Simulation summary

compound & case & method & result \\
\hline
[Ni(C$_{4}$H$_{5}$NO$_{4}$)(H$_{2}$O)$_{3}$]⁰(aq) & octahedral, triplet, ligand bound by 1 amine N and 2 carboxyl O; ligand, in any protonation state: iminodiacetate & ωB97M-V/SMD//B3LYP-D4 with no outer waters & Ni–O(carboxyl) Wiberg bond index 0.20; Wiberg bond order between nickel and the ligand's amine nitrogen 0.21; min. Ni–O(aqua) Wiberg bond order (WBO) 0.14; maximum nickel–water bond order (Wiberg) 0.15 \\
[Ni(C$_{2}$H$_{3}$O$_{2}$)(OH)(H$_{2}$O)$_{4}$]⁰(aq) & octahedral, triplet, ligand bound by 1 carboxyl O; ligand, in any protonation state: acetate & ωB97M-V/SMD//B3LYP-D4 with no outer waters & Ni–O(carboxyl) Wiberg bond index 0.17; Ni–OH Wiberg bond index 0.28; min. Ni–O(aqua) Wiberg bond order (WBO) 0.14; maximum nickel–water bond order (Wiberg) 0.15 \\
Ni(C$_{3}$H$_{2}$O$_{4}$)$_{2}$(H$_{2}$O)$_{2}$²⁻ (aq) & octahedral, triplet, ligand bound by 4 carboxyl O; ligand, in any protonation state: malonate & ωB97M-V/SMD//B3LYP-D4 with no outer waters & Ni–O(carboxyl) Wiberg bond index 0.19; Wiberg bond index between nickel and the aqua ligand 0.13 \\
[Ni(C$_{4}$H$_{4}$O$_{4}$)(H$_{2}$O)$_{5}$]⁰(aq) & octahedral, triplet, ligand bound by 1 carboxyl O; ligand, in any protonation state: succinate & ωB97M-V/SMD//B3LYP-D4 with no outer waters & Ni–O(carboxyl) Wiberg bond index 0.19; min. Ni–O(aqua) Wiberg bond order (WBO) 0.15; maximum nickel–water bond order (Wiberg) 0.17 \\